Calculated properties

1. amorphous InGaZnO4 (cooled at 270 K/ps), H on metal at an O vacancy holding one H (charge -1; with two electrons trapped on metals): DFT-r2SCAN (remark: such values missed their lab check, which had only other elements; a learned potential made the glass; most sites may ionize in a larger cell; some sites aren't minima in HSE06; most sites include a lasting rearrangement of the glass; most sites are probably less stable than at charge +1) size of the quadrupole coupling C_Q of ²H (mean over the 4 sites where it's bonded to 1 In and 1 Ga) 0.072 MHz